Simulation summary

Compound  Space group  Method  Result
U2(C2O4)F6·2H2O  C2/c  r2SCAN+U  net magnetization 0.00 μ_B/atom
NaRu2O4  Pnma  DFT-r2SCAN  volume per atom 10.6 Å³/atom
GdTaO4  I4_1/a  DFT-r2SCAN  EFG Vzz (Gd) -4.28 ×10²¹ V/m²; asymmetry parameter η of the Gd EFG tensor 0.00; Gd quadrupolar coupling constant CQ (absolute value) 131 MHz; Gd NQR frequency ν_NQR (highest line) 65.7 MHz; EFG Vzz (Ta) 20.1 ×10²¹ V/m²; asymmetry parameter η of the Ta EFG tensor 0.00
RbKBi2S4  C2  r2SCAN+rVV10  m*_DOS (electrons) 1.2 mₑ; NC (300 K) 3.2e+19 cm^-3; splitting between the lowest and second-lowest conduction bands 0.01 eV; effective mass (holes) 2.0 mₑ; hole DOS effective mass 2.2 mₑ; Nv at 300 K 8.4e+19 cm^-3
LaNi5Sn  P63/mmc  DFT-r2SCAN  La 5d projected DOS at the Fermi level (states/eV per La atom) 0.28; La 4f projected DOS at the Fermi level (states/eV per La atom) 0.075; Ni 3d projected DOS at the Fermi level (states/eV per Ni atom) 0.68; Sn 5s projected DOS at the Fermi level (states/eV per Sn atom) 0.053; Sn 5p projected DOS at the Fermi level (states/eV per Sn atom) 0.42
C6H14Mn2N2O10P2  P2_1/c  r2SCAN+rVV10 shifted to the HSE06 gap  long-wavelength refractive index 1.63; electronic dielectric constant 2.66; refractive index at 589 nm 1.65; long-wavelength Δn 0.077; birefringence Δn at 589 nm 0.085; Vd 52
Ti4MnPd  P4/mmm  DFT-r2SCAN  plasma frequency ωp 3.66 eV; √⟨v_F²⟩ 2.71 ×10⁵ m/s; resistivity–mean free path product (ρλ) 10.4 ×10⁻¹⁶ Ω m²; minimum plasma energy ħω_p 1.84 eV; maximum plasma frequency 4.29 eV; product of resistivity and electron mean free path along the most favourable axis 7.67 ×10⁻¹⁶ Ω m²
Sr3CuSn3  C2/m  DFT-r2SCAN  avg. Bader vol. (Sr) 21.6 Å3; avg. Bader vol. (Cu) 22.6 Å3; avg. Bader vol. (Sn) 41.8 Å3